PBEsol gives Mo randomly substituted for Al in AlRu in Pm-3m, no. 221 (2.8 defects per 100 lattice sites, i.e. 6% of the Al sublattice) a shortest distance from Mo to the nearest Mo of 3.11 Å, a shortest distance from Mo to the nearest Al of 2.90 Å, a shortest distance from Mo to the nearest Ru of 2.52 Å, a shortest distance from Al to the nearest Al of 2.92 Å, a shortest distance from Al to the nearest Ru of 2.55 Å and a shortest distance from Ru to the nearest Ru of 2.94 Å.
RPBE-D3//r2SCAN+rVV10 gives B(OMe)3 adsorbed on α-cristobalite SiO2(101) with 4.9 single silanols per nm² (intact molecule, surface coverage 0.61 nm^-2) (remark: the same calculation in r2SCAN+rVV10 missed its lab check) an adsorption energy (negative if bound) of -0.74 eV.
RPBE on rescaled r2SCAN geometries predicts that He bound to a monovacancy in Rh in Fm-3m, no. 225 (nearest neighbors of He: 12 Rh) (remark: not checked against measurements) has a binding energy of interstitial He to the vacancy (positive if they attract, without zero-point energy) of 3.48 eV and a binding energy of interstitial He to the vacancy (positive if they attract, with zero-point energy from r2SCAN) of 3.50 eV.
scalar-relativistic PBE0 predicts that a neutral Ni atom interacting with a neutral Ge atom in vacuum (energies in the center-of-mass system, classical scattering by the repulsive branch of the lowest state identified) (remark: not checked against measurements) has a momentum-transfer cross section (at 100 eV) of 3.55 Å², a momentum-transfer cross section (at 300 eV) of 2.27 Å², a momentum-transfer cross section (at 1000 eV) of 1.22 Å² and a momentum-transfer cross section (at 3000 eV) of 0.616 Å².
PBEsol (partly with r2SCAN force constants) + T-matrix and Boltzmann transport gives Sb on Mg's site in MgO in Fm-3m (charge +1, no free-carrier scattering, 1e20 defects/cm³, 300 K, relaxation-time approximation) (remark: the same calculation in r2SCAN missed its lab check on dopants that give free carriers; the defect's scattering is probably a little low) a phonon frequency (below which 50% of the heat is carried) of 6.2 THz and a phonon mean free path (below which 50% of the heat is carried) of 21 nm.
PBEsol gives Ir on Mo's site at the 1/2⟨111⟩ screw dislocation in Mo in Im-3m (Burgers vector 1/2⟨111⟩, line along ⟨111⟩, one defect per 8.1 Å of line) a distance from Ir to its nearest atom (in the bulk) of 2.74 Å and a Löwdin charge of Ir (in the bulk) of 0.24 e.
B3LYP-D4/C-PCM gives the second transition state in the aqueous cleavage of the Si-Ge bond of SiH2(OH)-GeH3 (a cluster model of SiGe) by OH⁻ (3 further explicit waters, etchant at 1 mol/L, associative path; at this point: Si-Ge breaks) a Si-Ge distance (bond to the leaving group) of 2.936 Å and a magnitude of the imaginary frequency of 61 cm-1.
r2SCAN ΔSCF on HSE06 geometries gives an O atom (bonded to 2 Si at 1.62 Å with an angle of 147°; 2.5 Å into the amorphous SiO2 from the Si0.75Ge0.25/SiO2 interface at the channel's upper face) in a stack of HfO2/SiO2 on Si0.75Ge0.25(001) strained to Si (remark: atoms' shifts narrowly missed their lab check; one small model of the interface; the alloy is an ordered stand-in) a core-level O 1s binding-energy shift (relative to the mean line inside the amorphous SiO2 on the channel's upper face) of 0.00 eV.